{"formula": "W5Al2C3", "sg": "R-3m, #166", "case": "Re incorporated on the W sublattice (site 3 of 3), 1 in every 20 substituted", "xc": "rMS-RPBEl", "remark": "doubtful: it includes the strain energy of another functional's geometry", "substitution energy [eV]": 0.17}
{"formula": "Au3In3Sb", "sg": "R-3, #148", "xc": "GGA-PBEsol", "calculated band gap [eV]": 0.00}
{"formula": "BaCaZnAs2", "sg": "Cmc21", "case": "(110) surface, 16.7 Å film", "xc": "GGA-PBEsol", "calculated smallest direct gap [eV]": 0.843}
{"formula": "TiPtAuCu", "sg": "I-4m2, #119", "xc": "r²SCAN+SOC", "remark": "doubtful: it includes the strain energy of another functional's geometry", "energy of formation [eV/atom]": -0.53}
{"formula": "TiPt3Si6", "sg": "P3m1, #156", "case": "(11-20) face, film 7.6 angstroms in thickness", "xc": "HSE", "density of states within about 0.2 eV of the Fermi level [states/eV per atom]": 0.307}
{"formula": "Ta5Mo3", "sg": "P4/mmm", "case": "neutral Mo vacancy (site 1 of 2), 32-atom cell", "xc": "r²SCAN+SOC", "density of states within about 0.4 eV of the Fermi level [states/eV per atom]": 0.843}
{"formula": "BaEr2NiO5", "sg": "Immm", "case": "(100) surface, 3.7 Å film", "xc": "r²SCAN+SOC", "largest spin moment on one atom [μB]": 2.842, "largest orbital moment on one atom, in size [μB]": 1.037}
{"formula": "TiCoSi", "sg": "P-62m, #189", "case": "Cd incorporated on the Ti sublattice, 1 in every 9 substituted", "xc": "GGA-PBEsol", "remark": "doubtful: the average over energy may be far from the value at the Fermi level itself, and can even change the other way", "density of states within about 0.4 eV of the Fermi level [states/eV per atom]": 0.722}